DFT results

With HSE06, we obtain for Ti$_{6}$C (space group P$\bar{3}$1m, No. 162) a mean density of states in a window of roughly ±0.2 eV centred on E$_{F}$ of 0.308 states/eV per atom.